First-principles data

tetragonal Na₂CoF₆ (P4₂/mnm, tetragonal), bands: r2scan; constrained RPA (on r2SCAN's bands without spin); Hubbard parameter U of the frontier d bands in the constrained random-phase approximation 5.9 eV; cRPA Hund's coupling J for the frontier d bands 0.42 eV; U_cRPA/W for the frontier d states 1.91; interionic electron-transfer cost normalised to the hopping-induced spread of the orbitals 17.82
orthorhombic KVOF₃ (Cmc2₁, orthorhombic); constrained RPA (on PBEsol's bands without spin); Hubbard parameter U of the frontier d bands in the constrained random-phase approximation 5.4 eV; U_cRPA/W for the frontier d states 4.03; interionic electron-transfer cost normalised to the hopping-induced spread of the orbitals 4.11
monoclinic MnB₂O₄ (Pc, monoclinic); constrained RPA (on PBEsol's bands without spin); Hubbard parameter U of the frontier d bands in the constrained random-phase approximation 5.3 eV; cRPA Hund's coupling J for the frontier d bands 0.53 eV; U_cRPA/W for the frontier d states 3.93; interionic electron-transfer cost normalised to the hopping-induced spread of the orbitals 9.54
monoclinic Ru₂O₅ (C2/c, monoclinic), bands: r2scan; constrained RPA (on r2SCAN's bands without spin); Hubbard parameter U of the frontier d bands in the constrained random-phase approximation 2.0 eV; cRPA Hund's coupling J for the frontier d bands 0.23 eV; U_cRPA/W for the frontier d states 0.61; interionic electron-transfer cost normalised to the hopping-induced spread of the orbitals 0.67
K2AgZnF6 (I4/m), bands: r2scan; constrained RPA (on r2SCAN's bands without spin); Hubbard parameter U of the frontier d bands in the constrained random-phase approximation 3.0 eV; U_cRPA/W for the frontier d states 5.39; interionic electron-transfer cost normalised to the hopping-induced spread of the orbitals 5.49
cubic ZrNbF₆ (Fm3̄m, cubic); constrained RPA (on PBEsol's bands without spin); Hubbard parameter U of the frontier d bands in the constrained random-phase approximation 3.2 eV; cRPA Hund's coupling J for the frontier d bands 0.32 eV; U_cRPA/W for the frontier d states 4.87; interionic electron-transfer cost normalised to the hopping-induced spread of the orbitals 5.30
triclinic TiCl₃ (P1̄, triclinic), bands: r2scan; constrained RPA (on r2SCAN's bands without spin); Hubbard parameter U of the frontier d bands in the constrained random-phase approximation 4.2 eV; cRPA Hund's coupling J for the frontier d bands 0.42 eV; U_cRPA/W for the frontier d states 4.74; interionic electron-transfer cost normalised to the hopping-induced spread of the orbitals 3.23
trigonal Cu₃TiCl₆ (P31m, trigonal), bands: r2scan; constrained RPA (on r2SCAN's bands without spin); Hubbard parameter U of the frontier d bands in the constrained random-phase approximation 3.4 eV; cRPA Hund's coupling J for the frontier d bands 0.38 eV; U_cRPA/W for the frontier d states 8.09; interionic electron-transfer cost normalised to the hopping-induced spread of the orbitals 6.88
NaCrPO4 (C2/c), bands: r2scan; constrained RPA (on r2SCAN's bands without spin); Hubbard parameter U of the frontier d bands in the constrained random-phase approximation 5.9 eV; cRPA Hund's coupling J for the frontier d bands 0.48 eV; U_cRPA/W for the frontier d states 2.73; interionic electron-transfer cost normalised to the hopping-induced spread of the orbitals 9.67
tetragonal Sr₂FeO₃Br (P4/nmm, tetragonal), bands: r2scan; constrained RPA (on r2SCAN's bands without spin); Hubbard parameter U of the frontier d bands in the constrained random-phase approximation 4.0 eV; cRPA Hund's coupling J for the frontier d bands 0.42 eV; U_cRPA/W for the frontier d states 0.82; interionic electron-transfer cost normalised to the hopping-induced spread of the orbitals 5.35
cubic perovskite SrNbO₃, bands: r2scan; constrained RPA (on r2SCAN's bands without spin); Hubbard parameter U of the frontier d bands in the constrained random-phase approximation 3.3 eV; cRPA Hund's coupling J for the frontier d bands 0.30 eV; U_cRPA/W for the frontier d states 0.86; interionic electron-transfer cost normalised to the hopping-induced spread of the orbitals 0.71
MgV2O5 (Cmcm); constrained RPA (on PBEsol's bands without spin); Hubbard parameter U of the frontier d bands in the constrained random-phase approximation 2.4 eV; U_cRPA/W for the frontier d states 2.23; interionic electron-transfer cost normalised to the hopping-induced spread of the orbitals 2.50
CsCuF3 (C2/c), bands: r2scan; constrained RPA (on r2SCAN's bands without spin); Hubbard parameter U of the frontier d bands in the constrained random-phase approximation 6.2 eV; U_cRPA/W for the frontier d states 34.03; interionic electron-transfer cost normalised to the hopping-induced spread of the orbitals 42.62
V2SiO4 (Fd-3m), bands: r2scan; constrained RPA (on r2SCAN's bands without spin); Hubbard parameter U of the frontier d bands in the constrained random-phase approximation 5.1 eV; cRPA Hund's coupling J for the frontier d bands 0.48 eV; U_cRPA/W for the frontier d states 1.29; interionic electron-transfer cost normalised to the hopping-induced spread of the orbitals 1.56
VCl4 (P2/m), bands: r2scan; constrained RPA (on r2SCAN's bands without spin); Hubbard parameter U of the frontier d bands in the constrained random-phase approximation 3.2 eV; cRPA Hund's coupling J for the frontier d bands 0.38 eV; U_cRPA/W for the frontier d states 2.40; interionic electron-transfer cost normalised to the hopping-induced spread of the orbitals 4.00
orthorhombic TiIBr₂ (Cmcm, orthorhombic), bands: r2scan; constrained RPA (on r2SCAN's bands without spin); Hubbard parameter U of the frontier d bands in the constrained random-phase approximation 2.7 eV; cRPA Hund's coupling J for the frontier d bands 0.37 eV; U_cRPA/W for the frontier d states 2.68; interionic electron-transfer cost normalised to the hopping-induced spread of the orbitals 2.06
rhombohedral MoF₃ (R3̄c, rhombohedral); constrained RPA (on PBEsol's bands without spin); Hubbard parameter U of the frontier d bands in the constrained random-phase approximation 4.3 eV; cRPA Hund's coupling J for the frontier d bands 0.38 eV; U_cRPA/W for the frontier d states 3.09; interionic electron-transfer cost normalised to the hopping-induced spread of the orbitals 3.90
VF4 (P21/c); constrained RPA (on PBEsol's bands without spin); Hubbard parameter U of the frontier d bands in the constrained random-phase approximation 5.2 eV; cRPA Hund's coupling J for the frontier d bands 0.47 eV; U_cRPA/W for the frontier d states 3.87; interionic electron-transfer cost normalised to the hopping-induced spread of the orbitals 5.31
tetragonal RbCuAlF₆ (P4mm, tetragonal), bands: r2scan; constrained RPA (on r2SCAN's bands without spin); Hubbard parameter U of the frontier d bands in the constrained random-phase approximation 5.1 eV; cRPA Hund's coupling J for the frontier d bands 0.58 eV; U_cRPA/W for the frontier d states 2.54; interionic electron-transfer cost normalised to the hopping-induced spread of the orbitals 3.54
perovskite CuSeO₃ (Pnma, orthorhombic), bands: r2scan; constrained RPA (on r2SCAN's bands without spin); Hubbard parameter U of the frontier d bands in the constrained random-phase approximation 2.0 eV; U_cRPA/W for the frontier d states 2.81; interionic electron-transfer cost normalised to the hopping-induced spread of the orbitals 3.93
monoclinic VOF₂ (Cc, monoclinic); constrained RPA (on PBEsol's bands without spin); Hubbard parameter U of the frontier d bands in the constrained random-phase approximation 5.2 eV; cRPA Hund's coupling J for the frontier d bands 0.44 eV; U_cRPA/W for the frontier d states 1.02; interionic electron-transfer cost normalised to the hopping-induced spread of the orbitals 3.62
trigonal SrRu₂O₆ (P3̄1m, trigonal); constrained RPA (on PBEsol's bands without spin); Hubbard parameter U of the frontier d bands in the constrained random-phase approximation 2.8 eV; cRPA Hund's coupling J for the frontier d bands 0.23 eV; U_cRPA/W for the frontier d states 1.24; interionic electron-transfer cost normalised to the hopping-induced spread of the orbitals 1.48
monoclinic AgSe₂O₅ (C2/c, monoclinic); constrained RPA (on PBEsol's bands without spin); Hubbard parameter U of the frontier d bands in the constrained random-phase approximation 2.3 eV; U_cRPA/W for the frontier d states 2.07; interionic electron-transfer cost normalised to the hopping-induced spread of the orbitals 1.76
orthorhombic MoO₂(OH) (Cmc2₁, orthorhombic); constrained RPA (on PBEsol's bands without spin); Hubbard parameter U of the frontier d bands in the constrained random-phase approximation 1.8 eV; U_cRPA/W for the frontier d states 0.80; interionic electron-transfer cost normalised to the hopping-induced spread of the orbitals 0.78